PBEsol on rescaled r2SCAN geometries gives a free-standing 0.95 nm thick (110) film of ScAl (Pm-3m) (4 atomic layers) a g(EF), electronic density of states per atom at the Fermi level of 0.626 states/(eV atom).

PBEsol + non-self-consistent spin-orbit coupling on rescaled r2SCAN geometries predicts that a free-standing [110] nanowire (d = 1.18 nm) of osmium silicide (OsSi) (No. 221) (36 atoms per repeat, as Os18Si18) (remark: functionals differ widely on its moments; its moments gain little, and may vanish with more k-points) has a g(EF), electronic density of states per atom at the Fermi level of 0.748 states/(eV atom).

LDA on PBEsol geometries gives copper atoms randomly occupying tantalum lattice sites in tantalum carbide (TaC) (No. 225) (2.9 per 100 lattice sites, or 6% of the Ta sites) a g(EF), electronic density of states per atom at the Fermi level of 0.29 states/(eV atom).

LDA on PBEsol geometries gives zinc atoms randomly occupying tungsten lattice sites in W (No. 229) (12.0 per 100 lattice sites) a g(EF), electronic density of states per atom at the Fermi level of 0.51 states/(eV atom).

DFT (PBEsol) gives platinum atoms randomly occupying ruthenium lattice sites in Ru-Al compound RuAl (No. 221) (2.8 per 100 lattice sites, or 6% of the Ru sites) a g(EF), electronic density of states per atom at the Fermi level of 0.75 states/(eV atom).